First-principles data

formula	symmetry	theory	result
C22H10Br2F4	P-1	r²SCAN+rVV10	stiffness matrix element C24 0.0 GPa; stiffness matrix element C25 -0.1 GPa; stiffness matrix element C26 0.6 GPa; stiffness matrix element C34 5.6 GPa; stiffness matrix element C35 7.0 GPa; stiffness matrix element C36 1.0 GPa
La2In3Sn3	Pmmm	DFT-r2SCAN	stiffness matrix element C11 82.6 GPa; stiffness matrix element C12 42.8 GPa; stiffness matrix element C13 46.5 GPa; stiffness matrix element C22 86.0 GPa; stiffness matrix element C23 41.5 GPa; stiffness matrix element C33 84.0 GPa
C12H24N2O2	P21/c	r²SCAN+rVV10	stiffness matrix element C46 1.0 GPa
Sc6Ir2O	P21/c	DFT-r2SCAN	stiffness matrix element C11 167 GPa; stiffness matrix element C12 80.8 GPa; stiffness matrix element C13 92.5 GPa; stiffness matrix element C22 113 GPa; stiffness matrix element C23 71.1 GPa; stiffness matrix element C33 126 GPa
K2MnTe2	Ibam	r²SCAN+rVV10	stiffness matrix element C44 4.8 GPa; stiffness matrix element C55 10.7 GPa; stiffness matrix element C66 5.9 GPa
SrPd2In	Pmmn	DFT-r2SCAN	stiffness matrix element C44 11.0 GPa; stiffness matrix element C55 17.6 GPa; stiffness matrix element C66 32.1 GPa
ν-NdBO3	-	DFT-r2SCAN	stiffness matrix element C24 -10.3 GPa; stiffness matrix element C25 -17.1 GPa; stiffness matrix element C26 -52.5 GPa; stiffness matrix element C34 -40.7 GPa; stiffness matrix element C35 -50.8 GPa; stiffness matrix element C36 -8.5 GPa
AgBi2Se4	C2/m	r²SCAN+rVV10	stiffness matrix element C44 16.6 GPa; stiffness matrix element C55 13.4 GPa; stiffness matrix element C66 5.0 GPa; stiffness matrix element C15 -6.3 GPa; stiffness matrix element C25 -5.7 GPa; stiffness matrix element C35 -11.2 GPa
La2NiGe2	C2/m	DFT-r2SCAN	stiffness matrix element C11 94.4 GPa; stiffness matrix element C12 46.0 GPa; stiffness matrix element C13 40.6 GPa; stiffness matrix element C22 127 GPa; stiffness matrix element C23 48.2 GPa; stiffness matrix element C33 127 GPa
Ti4Mo3	C2/m	DFT-r2SCAN	stiffness matrix element C44 27.2 GPa; stiffness matrix element C55 72.7 GPa; stiffness matrix element C66 69.5 GPa; stiffness matrix element C15 -2.9 GPa; stiffness matrix element C25 4.9 GPa; stiffness matrix element C35 -3.8 GPa
C12H10Cl2N2O4Pd	P-1	r²SCAN+rVV10	stiffness matrix element C11 16.2 GPa; stiffness matrix element C12 10.0 GPa; stiffness matrix element C13 8.7 GPa; stiffness matrix element C22 42.0 GPa; stiffness matrix element C23 44.4 GPa; stiffness matrix element C33 52.8 GPa
CoNiSb4	P2/m	DFT-r2SCAN	stiffness matrix element C11 139 GPa; stiffness matrix element C12 110 GPa; stiffness matrix element C13 56.0 GPa; stiffness matrix element C22 138 GPa; stiffness matrix element C23 37.4 GPa; stiffness matrix element C33 235 GPa
Ag2In2Se3S	C2	r²SCAN+rVV10	stiffness matrix element C11 60.8 GPa; stiffness matrix element C12 39.8 GPa; stiffness matrix element C13 21.9 GPa; stiffness matrix element C22 60.6 GPa; stiffness matrix element C23 34.5 GPa; stiffness matrix element C33 41.2 GPa
MgIrP	P21/c	DFT-r2SCAN	stiffness matrix element C44 92.4 GPa; stiffness matrix element C55 73.0 GPa; stiffness matrix element C66 54.2 GPa; stiffness matrix element C15 13.8 GPa; stiffness matrix element C25 12.6 GPa; stiffness matrix element C35 18.5 GPa
CuZn2AlS4	I-42m	DFT-r2SCAN	stiffness matrix element C11 112 GPa; stiffness matrix element C12 66.5 GPa; stiffness matrix element C13 68.6 GPa; stiffness matrix element C33 115 GPa; stiffness matrix element C44 51.3 GPa; stiffness matrix element C66 51.1 GPa
TiTeSe4	C2/m	r²SCAN+rVV10	stiffness matrix element C46 -10.8 GPa